{"compound": "Li6CdGe3Te2Se4S4", "space_group": "P1", "method": "r2SCAN meta-GGA", "density [g/cm³]": 3.73, "energy above competing phases [meV/atom]": 40, "cohesive energy [eV/atom]": 3.30}
{"compound": "MgMo3F20", "space_group": "P-1", "method": "r²SCAN+U+rVV10", "density [g/cm³]": 3.65, "energy above competing phases [meV/atom]": 54}
{"compound": "MgHfB4", "space_group": "Immm", "method": "r2SCAN meta-GGA", "density [g/cm³]": 6.96, "energy above competing phases [meV/atom]": 55, "cohesive energy [eV/atom]": 6.04, "states at Fermi level [per eV per atom]": 0.19}
{"compound": "Sm5NiBi2", "space_group": "Pbam", "method": "r2SCAN meta-GGA", "density [g/cm³]": 8.73, "energy above competing phases [meV/atom]": -4, "states at Fermi level [per eV per atom]": 0.80}